Calculated properties

Calculations on MoVNaO₆ (P2₁/m) with DFT-HSE06 yield a calculated band gap Eg of 4.2 eV. Calculations on CuY₂TlSe₄ (R3m) with DFT-HSE06 yield a calculated band gap Eg of 1.7 eV. With DFT-HSE06, we obtain for Hf₂Br₆Cl (C2/m) a calculated band gap Eg of 1.1 eV. Calculations on LaZnGa (Pnma) with DFT-r2SCAN yield a calculated band gap Eg of 0.0 eV.